Computed values

Calculations on monoclinic CuAuTe₂Se₂ in P2₁/m, No. 11 with r²SCAN+rVV10 yield a cell volume per atom of 24.7 Å³/atom.

With r²SCAN, we obtain for Ni2FeGa in Fm-3m a cell volume per atom of 11.6 Å³/atom.

With HSE06+D3, we obtain for tetragonal Ag₂MgSnTe₄ in I4̄, No. 82 a cell volume per atom of 31.8 Å³/atom.

With HSE06, we obtain for monoclinic Na₂MgSi₃O₈ in P2₁, No. 4 a cell volume per atom of 13.0 Å³/atom.

Calculations on orthorhombic TiWRe in Cmcm, No. 63 with r²SCAN yield a cell volume per atom of 15.4 Å³/atom.

Calculations on rhombohedral Bi₂GeS₄ in R3̄m, No. 166 with r²SCAN+rVV10 yield a cell volume per atom of 24.3 Å³/atom.

Calculations on Heusler Co2FeGe in Fm-3m with revTPSS yield a cell volume per atom of 11.3 Å³/atom.

Calculations on tetragonal Ga₄GeSb₂Te in I4̄2m, No. 121 with r²SCAN yield a cell volume per atom of 27.7 Å³/atom.